formula & space group & system & method & remark & result \\
\hline
(0001) face of α-quartz (SiO2) carrying 9.7 geminal silanol groups per square nanometre & - & ordered monolayer of the aminosilane C15H35NOSi (O-H* + R-SiMe2(NMe2) → O-SiMe2R* + HNMe2, R = 11-hydroxyundecyl), 3.25 molecules per nm², 2 per cell & BEEF-vdW on rev-vdW-DF2 geometries & this kind of calculation missed its lab check; such changes were mostly too negative & ΔΦ (vacuum level shift, no band bending) -0.92 eV \\
H-covered 4H-SiC(0001) & - & reaction CH3(g) + H* → CH4(g) (abstraction by a radical) at a surface Si atom, 0.98 nm² cell & ωB97M-V//r²SCAN+rVV10 with a CCSD(T) cluster correction & r2SCAN+rVV10 missed its lab check on barriers & activation barrier relative to the adsorbed state 0.30 eV; energy of the transition state above the separated reactants 0.20 eV; reverse barrier from the adsorbed products 1.02 eV; overall reaction barrier, maximum energy rise from any state to a subsequent state, including product desorption 0.30 eV \\
wurtzite Al0.67Sc0.33N with 4.17% Mg and 4.17% Si on the cation sublattice & - & stress-free, one quasi-random Al28Sc16Si2Mg2N48 cell & DFT-r2SCAN & the same calculation in r2SCAN+rVV10 missed its lab check & ε∞ (E ⊥ c) 4.95; ε∞ parallel to c 5.19 \\
TaN & P-6m2 & WC-type structure, in tension along [0001], other stresses relaxed & DFT-r2SCAN & past the first instability in r2SCAN & shortest interatomic distance d(Ta–N) at the highest stress for pairs that were neighbours before straining 2.53 Å; longest Ta-N distance at maximum stress among pairs that are neighbours in the undeformed lattice 2.53 Å \\
tantalum impurity at the CSL Σ5 (310)[001] symmetric tilt boundary in fcc copper & - & one solute atom per 0.81 nm² & RPBE & only its sign in r2SCAN was checked against measurements & Rice-Wang change in work of separation per solute atom, solute left in its as-cleaved position (negative if embrittling) 1.76 eV \\
amorphous Al2O3 with a surface OH density of 7.2 nm⁻² & - & band of the O-H stretch of hydrogen-bonded OH bonded to three Al (one mode per cell), 1.1 nm² cell & r²SCAN+rVV10 & such values missed their lab check in r2SCAN+rVV10; one small patch, and a learned potential made the glass & ω_harm 2169 1/cm; harmonic frequency with H replaced by D 1595 1/cm \\
the reaction 2 CoH(PF3)4(g) + 9 Al(CH3)3(g) + 7/2 H2(g) → Co2Al9(s) + 8 PF3(g) + 18 CH3(g) + 9 CH4(g) & - & - & optB88-vdW//rev-vdW-DF2 & this method missed its lab check, putting depositions too far uphill & ΔE_rxn (electronic) 27.23 eV; reaction Gibbs energy at 200 °C with all gaseous species at partial pressures of 1 bar 13.33 eV; reaction Gibbs energy at 300 °C with all gaseous species at partial pressures of 1 bar 10.71 eV; reaction Gibbs energy at 400 °C with all gaseous species at partial pressures of 1 bar 8.16 eV \\
gaseous tris(N,N'-diisopropylformamidinato)yttrium (Y(iPr-fmd)3) & - & C atom (bonded to 3 H and C; one of 12 alike), isolated molecule & r²SCAN+rVV10 & - & length of the C–H bond 1.09 Å; d_C-C 1.53 Å \\
first TS in the Ta-O bond-breaking reaction of H2PO4⁻(aq) with the Ta2O5 model cluster TaO(OH)2-OTaO(OH)2 & - & 3 further explicit waters, etchant at 1 mol/L, a path on which the metal first binds the new group; at this point: Ta-O forms & ωB97M-V/SMD//B3LYP-D4 & - & Ta-O Wiberg bond order (bond to the leaving group) 0.74; IAO net charge q(Ta) of the central atom 1.92 e; intrinsic atomic orbital (IAO) charge of the departing oxygen -0.84 e; forming-bond Ta–O Wiberg index 0.06 \\
vapor-phase TaCl5(CO) splitting into neutral TaCl5 and CO fragments & - & - & PBE0-D3(BJ)//ωB97X-D3(BJ) & not checked against measurements & bond strength (BDE, 0 K) 0.46 eV \\
baddeleyite-type HfO2 & - & F at the O position, charge +1, on the O site with 3 Hf at 2.04 to 2.14 Å, atom: Hf with 6 O at 2.04 to 2.22 Å and 1 F at 2.18 Å, 2.2 Å from the defect & r²SCAN ΔSCF & such values missed their lab check, which had only other elements; the frozen core may make Hf's shifts 10 to 20% too large & Hf 4f core-level shift relative to the perfect crystal 0.54 eV; initial-state contribution to the Hf 4f core-level shift relative to the perfect crystal 0.52 eV; ΔEB(Hf 4f) due to final-state effects (vs. the pristine host) 0.02 eV \\
Lu7Te & Cmcm, no. 63 & r2SCAN structure, axes a < b < c & DFT-HSE06 & a lower, magnetic state may exist & ballistic conductance per unit area across the (001) plane 0.147 ×10¹⁵ S/m²; ballistic conductance per unit area across the (100) plane 0.474 ×10¹⁵ S/m²; ballistic conductance per unit area across the (010) plane 0.144 ×10¹⁵ S/m²; ballistic conductance per unit area across the (110) plane 0.455 ×10¹⁵ S/m²; ballistic conductance per unit area across the (101) plane 0.466 ×10¹⁵ S/m²; ballistic conductance per unit area across the (011) plane 0.149 ×10¹⁵ S/m² \\
amorphous In-Ga-Zn oxide (In:Ga:Zn = 2:1:2) & - & Ga atom (bonded to 4 O at 1.79 to 1.91 Å), defect-free, quenched sample 3 & DFT-r2SCAN & such values missed their lab check; a learned potential made the glass & ⁷¹Ga quadrupole coupling constant (C_Q) -25.1 MHz; η (EFG) 0.53 \\
amorphous multicomponent oxide with In, Ga and Zn cations in a mole ratio of 4:2:3 & - & In atom (bonded to 6 O; 3.53 Å from the defect) at interstitial H (charge -1; as a hydroxyl; nearest metals Ga at 2.4 Å, Zn at 2.5 Å, Ga at 2.8 Å, Ga at 2.9 Å and In at 3.0 Å) & HSE06 on r²SCAN geometries & such values missed their lab check, which had only other elements; a learned potential made the glass; it may ionize in a larger cell; metals trap two of the electrons, and in HSE06 such forms are almost never as stable as charge +1; includes a lasting rearrangement of the glass & ¹¹⁵In quadrupolar coupling constant C_Q -336 MHz \\
splitting of chemisorbed CH3CHCH into adsorbed CH3CHC and a hydrogen adatom on Al-terminated θ-CuAl2(001) & - & - & r²SCAN+rVV10//rev-vdW-DF2 & the same calculation in rev-vdW-DF2 missed its lab check & activation energy (Ea) relative to the adsorbed reactant state 1.27 eV \\
gaseous InCl2(NEtMe) & - & name: dichloro(ethylmethylamido)indium & binary-encounter-Bethe (BEB) theory on Hartree-Fock orbitals with an ωB97M-V threshold & not checked against measurements & σ_ion (total, electron impact, 70 eV) 19.6 Å²; σ_ion (total, electron impact, 100 eV) 19.2 Å²; σ_ion (total, electron impact, 200 eV) 15.4 Å²; σ_ion (total, electron impact, 500 eV) 9.19 Å²; σ_ion (total, electron impact, 1000 eV) 5.62 Å² \\
a-InGaZnO4 & - & O atom (bonded to 2 Ga and 1 Zn; 3.07 Å from the defect) at an O vacancy holding two H (charge +2; as one H on metal and a hydroxyl; the missing O was bonded to 1 Ga and 3 Zn; nearest metals Zn at 1.8 Å, Zn at 1.9 Å, Zn at 2.7 Å, Ga at 3.1 Å and In at 3.4 Å) & DFT-r2SCAN & not checked against measurements; a learned potential made the glass; without the cell's charged background, about 0.2 eV higher per unit of positive charge; with the core hole its sign may differ & initial-state ΔBE(O 1s) vs. the O mean in the defect-free film -0.44 eV; initial-state O 1s core-level shift (CLS) from the same atom's binding energy in the pristine structure 0.10 eV \\
freestanding (110)-oriented monoclinic Hf0.5Zr0.5O2 (P21/c) thin film with a thickness of 4 cation layers & - & Hf and Zr in alternate planes, bare & r²SCAN+rVV10 & not checked against measurements & mean nearest-neighbor cation–anion distance in cation layer 1 from the surface (two-face average) 2.071 Å; mean nearest-neighbor cation–anion distance in cation layer 2 from the surface (two-face average) 2.118 Å \\
clean (110) surface of tungsten & - & reaction HfCl4 → HfCl3* + Cl* at a full inhibitor layer of C6H6 (bound by C6H6 → C6H5* + ½ H2; 2.7 per nm²), 1.48 nm² cell & r²SCAN+rVV10 & not checked against measurements; from a constrained structure, not a true saddle; the top may be a constrained point on the way into the layer & saddle-point energy relative to the isolated reactants -0.55 eV; inhibitor-induced shift in transition-state energy (inhibited minus uninhibited surface, each at its best site) 2.47 eV \\
gas-phase reaction GaH2(OEt) → GaH2 + OEt & - & - & ωB97M(2)//PBE0-D3(BJ) & not checked against measurements & bond dissociation enthalpy, ΔH_298 399.9 kJ/mol \\
MgO & Fm-3m & N on O's site, charge +1, 2 unpaired electrons, no free-carrier scattering, 1e20 defects/cm³ & r²SCAN + T-matrix and Boltzmann transport & this method missed its lab check on dopants that give free carriers; leaves out scattering by the defect's spin or reorientation & average phonon-defect scattering rate at 2 THz due to the mass difference only 0.00055 ns⁻¹; average phonon-defect scattering rate at 3 THz due to the mass difference only 0.0026 ns⁻¹; average phonon-defect scattering rate at 4 THz due to the mass difference only 0.0078 ns⁻¹; average phonon-defect scattering rate at 6 THz due to the mass difference only 0.033 ns⁻¹; average phonon-defect scattering rate at 8 THz due to the mass difference only 0.050 ns⁻¹; average phonon-defect scattering rate at 12 THz due to the mass difference only 3.4 ns⁻¹ \\
gaseous YBr2⁺ & - & singlet, cation of: yttrium dibromide & ωB97X-D3(BJ) & - & Hirshfeld charge q(Y) 1.21 e; Hirshfeld charge per Br atom -0.10 e \\
amorphous Ga2O3 & - & Ga atom (neighbours O at 1.87, 1.87, 1.89 and 1.92 Å; nearest metal Ga at 2.90 Å; 3.04 Å from the defect) at an O vacancy holding one H (charge 0; as H on metal; the missing O was bonded to 3 Ga; nearest metals Ga at 1.9 Å, Ga at 2.0 Å, Ga at 3.0 Å, Ga at 3.0 Å and Ga at 3.0 Å) & DFT-r2SCAN & not checked against measurements; a learned potential made the glass; this method's Ga and In couplings were 30 to 70% too small in two measured radicals; the isotropic part lacks core polarization; this form is never the stable one in HSE06 & ⁶⁹Ga Fermi-contact hyperfine constant 51.1 MHz; ⁶⁹Ga hyperfine tensor principal component with the smallest absolute value 49.1 MHz; ⁶⁹Ga hyperfine principal value (intermediate in magnitude) 50.0 MHz; ⁶⁹Ga hyperfine coupling Azz (largest-magnitude principal value) 54.2 MHz \\
defect complex of an oxygen vacancy and an added chlorine atom near the a-HfO2/a-In2O3 heterointerface & - & 1.3 Å into the amorphous In2O3 from interface 1 & HISS & one site in one model; a nearby site is lower; a lower state of another sort isn't counted; a lower structure may be missing; not checked against measurements & defect passivation energy, Cl2 molecule reference, mid-gap Fermi level of amorphous In2O3 (negative = energy released) 1.03 eV; passivation energy relative to HCl less 1/2 H2, EF at midgap of amorphous In2O3 (negative if exothermic) 2.05 eV \\